The reaction MoCl5 → MoCl4* + Cl* at a full inhibitor layer of (dimethylamino)trimethylsilane (bound by SiMe3(NMe2) → SiC5H14N* + ½ H2; 2.0 per nm²) on bare W(110) surface (1.48 nm² surface unit cell) was studied in r2SCAN+rVV10 (remark: not checked against measurements; from a constrained structure, not a true saddle; the inhibitors move aside, over an unknown barrier), where its ETS − E(separated reactants) equals -5.63 eV, its activation barrier from the adsorbed state equals 0.21 eV and its transition-state energy difference between the inhibited and uninhibited surfaces (inhibited − uninhibited, each at its best site) equals 1.13 eV.